Calculations on In3Al4AsSb6 (R3m, no. 160) with r2SCAN yield a theoretical HOMO-LUMO energy gap ΔEHL of 0.143 eV. Calculations on cubic mercury(II) fluoride with HSE06 yield a theoretical E_gap of 2.9 eV. Calculations on a neutral oxygen vacancy defect in lanthanum copper oxytelluride (P4/nmm, no. 129) (32-atom cell) with r2SCAN yield an avg. 1NN radial relaxation around the defect (+ outward, − inward) of 0.073 angstrom and a max. displacement of host atoms of 0.074 angstrom. Calculations on the (0 0 1) Nb6WMo5 surface (Immm, no. 71) (20.3 Å film) with BEEF-vdW (remark: doubtful: it includes the strain energy of another functional's geometry) yield a surface energy σ of 2.7 J/m^2. Calculations on the (11-20) TiNb3C2As2 surface (P3m1, no. 156) (4.9 Å film) with r2SCAN yield a theoretical E_gap of 0.0 eV. With rev-vdW-DF2, we obtain for the (101) surface of PdAgSn4 (P4/mmm) (15.1 Å film) (remark: doubtful: it includes the strain energy of another functional's geometry) a surface energy σ of 0.6 J/m^2. Calculations on a neutral aluminum interstitial in In2Ga3Al2Sb7 (Imm2, no. 44) (28-atom cell) with r2SCAN yield a max. displacement of host atoms of 1.964 angstrom. Calculations on a germanium-on-bismuth substitution in ScTl2BiS4 (P2/m, no. 10) (1 in 4) with r2SCAN+SOC yield a substitution energy E_sub of 0.7 eV. With PBEsol, we obtain for a gallium-on-magnesium substitution in B4 magnesium selenide (1 in 24) a substitution energy E_sub of 2.4 eV. With HSE06, we obtain for the (1 1 0) Hf2Zn2Ga surface (Cmmm, no. 65) (8.0 Å film) a density of states N(E) averaged over approximately EF ± 0.2 eV of 0.643 states/eV per atom. Calculations on the (10-10) TaIrCo surface (P63/mmc, no. 194) (11.0 Å film) with HSE06 yield a density of states N(E) averaged over approximately EF ± 0.2 eV of 0.360 states/eV per atom. With TM, we obtain for a palladium-on-gold substitution (site 2 of 3) in ordered LaAu2Ga1.5Al0.5 (C222, no. 21) (1 in 12) (remark: doubtful: it includes the strain energy of another functional's geometry) a substitution energy E_sub of -0.3 eV. Calculations on a magnesium-on-bismuth substitution in CoBiAsO5 (P-1, no. 2) (1 in 4) with PBEsol yield a net spin magnetic moment per cell of 11 Bohr magnetons and a maximum spin magnetic moment on a single atom of 2.564 Bohr magnetons. Calculations on an iron-on-copper substitution in Ba3Au4Cu2 (C2/m, no. 12) (1 in 6) with HSE06 yield a substitution energy E_sub of 1.0 eV. With r2SCAN, we obtain for YSO (Cmce) a theoretical E_gap of 1.5 eV. Calculations on Cu3VSe2S2 (Cmm2, no. 35) with MACE-MPA-0+D3(BJ) (machine-learned potential) yield a heat of formation of -0.5 eV atom⁻¹. With r2SCAN+SOC, we obtain for Cs2TeCl4Br2 (I4/mmm) a mean atomic volume of 35 Å³ per atom. With PET-OMAD-S+D3(BJ) (machine-learned potential), we obtain for the (0 1 0) RhAsTe surface (Pca21, no. 29) (12.3 Å film) a surface energy σ of 1.4 J/m^2. Calculations on the (0 1 0) Y6NiBr10 surface (P-1, no. 2) (8.1 Å film) with HSE06 yield a mean nearest-neighbour distance of 2.768 angstrom, a film thickness measured between the outermost atomic centers of 7.490 angstrom and a closest atom–atom distance of 2.574 angstrom. Calculations on B substituting for Si in SiO2 (Im-3m) (1 in 8) with r2SCAN yield a net spin magnetic moment per cell of 1 Bohr magnetons and a maximum spin magnetic moment on a single atom of 0.215 Bohr magnetons. With HISS, we obtain for YNi2Zn4 (I4/mmm, no. 139) a theoretical E_gap of 0.0 eV. With SOGGA, we obtain for the (0 1 0) ordered K0.5Na0.5TlO surface (Cm, no. 8) (5.3 Å film) an ionization energy of 3.3 eV. Calculations on the (11-20) KLiMnCl6 surface (P312, no. 149) (9.3 Å film) with PBEsol+DMFT yield a maximum PM-phase persistent d-shell moment of 3.246 Bohr magnetons and a largest instantaneous d-shell moment m_inst of 3.461 Bohr magnetons. With r2SCAN, we obtain for a hafnium-on-iron substitution in iron monoaluminide (Pm-3m, no. 221) (1 in 16) (remark: doubtful) a density of states N(E) averaged over approximately EF ± 0.4 eV of 0.510 states/eV per atom, an electron spin polarization in an energy window around EF of -44.80 %, a net spin magnetic moment per cell of 21.01 Bohr magnetons and a maximum spin magnetic moment on a single atom of 2.574 Bohr magnetons. Calculations on AgAlSe2O8 (C2/m) with PBEsol yield an isotropic shear modulus μ (Hill approximation) of 24.62 GPa, a Young's modulus (Voigt–Reuss–Hill average) of 62.49 GPa, a ν_VRH of 0.269, a longitudinal acoustic velocity (polycrystalline average) of 4.196 km/s, an aggregate shear-wave velocity VS of 2.358 km/s and a Debye temperature derived from elastic moduli of 330.9 K. With HSE06, we obtain for a silver-on-gold substitution in KAuC2 (P4/mmm, no. 123) (1 in 8) a theoretical width of the largest electronic gap close to EF of 2.928 eV and a theoretical HOMO-LUMO energy gap ΔEHL of 2.928 eV. Calculations on the (10-10) Sc4Rh2AuCu surface (R-3m, no. 166) (4.0 Å film) with HSE06 (remark: doubtful: it includes the strain energy of another functional's geometry) yield a surface energy σ of 1.5 J/m^2. Calculations on P substituting for Te in AgBiTe2 (R-3m) (1 in 14) with N12 yield a density of states N(E) averaged over approximately EF ± 0.4 eV of 0.339 states/eV per atom. With PBEsol, we obtain for the (1 1 0) HfIr2Zn surface (Fm-3m, no. 225) (11.0 Å film) a surface energy σ of 2.3 J/m^2. With PBEsol, we obtain for Ni3Cu5In4 (P-3m1, no. 164) a wavenumber of the lowest-lying optical phonon at the Brillouin zone centre (negative if imaginary) of 27.13 cm^-1. With LDA, we obtain for the (1 0 0) SrAg2Bi2 surface (P4/nmm, no. 129) (9.5 Å film) a vacuum work function of 3.9 eV. Calculations on the neutral hydrogen interstitial in ordered WS1.5Se0.5 (P3m1, no. 156) (24-atom cell) with r2SCAN+D3(BJ) yield a max. displacement of host atoms of 0.095 angstrom.